ZrTi2Mo (space group P4/mmm); DFT (r2SCAN); power reflection coefficient at 589 nm: 56.76 %; n at 589 nm: 3.247; extinction coefficient k at 589 nm: 3.464; n at 193 nm: 0.810; extinction coefficient k at 193 nm: 2.187
MgSiO3 post-perovskite (space group Cmcm), -1% biaxial strain in the (001) plane; DFT (PBEsol); power reflection coefficient at 589 nm: 9.062 %; n at 589 nm: 1.861; extinction coefficient k at 589 nm: 0.000; n at 193 nm: 2.104; extinction coefficient k at 193 nm: 0.135; vs experimental value: unstrained MgSiO3 (clinoenstatite, P21/c): refractive index 1.654 (at 589 nm)
AgCu2S2O10 (space group C2/m), -3% uniaxial strain along [010]; DFT (r2SCAN) (remark: doubtful: two programs disagree under PBEsol); power reflection coefficient at 589 nm: 12.47 %
W2Ru (space group I4/mmm); DFT (LDA); power reflection coefficient at 589 nm: 61.26 %; n at 589 nm: 2.726; extinction coefficient k at 589 nm: 3.777; n at 193 nm: 1.324; extinction coefficient k at 193 nm: 3.265